Calculated properties

- bare Ru(0001), reaction Ru(chd)(CO)3 → Ru(chd)(CO)2* + CO* (Ru(chd)(CO)3 = tricarbonyl(1,3-cyclohexadiene)ruthenium) at a full inhibitor layer of butanal (bound by butanal → C4H7O* + ½ H2; 3.8 per nm²), less one molecule per cell,, 1.57 nm² cell: r²SCAN+rVV10 (remark: the inhibitors move aside, over an unknown barrier) Bader atomic charge of the C atom taking part in the reaction, at the transition state 0.59 e